HSEsol gives A15 niobium-germanium a density of states within about 0.4 eV of the Fermi level of 0.912 states/eV per atom.
PBEsol predicts that Ti2NbMo5 in I4/mmm has a density of states within about 0.4 eV of the Fermi level of 0.969 states/eV per atom.